DFT results

Crystal & Symmetry & Method & Result \\
\hline
ScSn & Cmcm & DFT-r2SCAN & closest Sc–Sn contact distance 2.93 angstrom \\
K3Ni2O6Sb & C2/m & r²SCAN+U & V/N 12.8 Å^3/atom \\
Al4NiRuY2 & Amm2 & DFT-r2SCAN & closest Ni–Al contact distance 2.45 angstrom; closest Ru–Al contact distance 2.55 angstrom; closest Y–Ru contact distance 2.80 angstrom; closest Y–Ni contact distance 2.81 angstrom \\
GeSi2Sr2 & C2/m & DFT-r2SCAN & ρλ product along the least favorable axis 75.5 ×10⁻¹⁶ Ω m² \\
CaCr2HfO6 & R3 & r²SCAN+U & ΔE to next VB (same spin) 0.01 eV \\
tetragonal spinel CuO4Rh2 & - & DFT-r2SCAN & ε′(633 nm) 8.7; ε2 at 633 nm 5.8 \\
Sr2Ni3ZnAs4 & P-4m2 & DFT-HSE06 & theoretical band gap 0.00 eV \\
HO6RbV2 & C2/c & DFT-r2SCAN & mean Bader basin volume V_Bader of Rb 27.9 Å3; mean Bader basin volume V_Bader of V 7.8 Å3; mean Bader basin volume V_Bader of O 18.8 Å3; mean Bader basin volume V_Bader of H 1.2 Å3 \\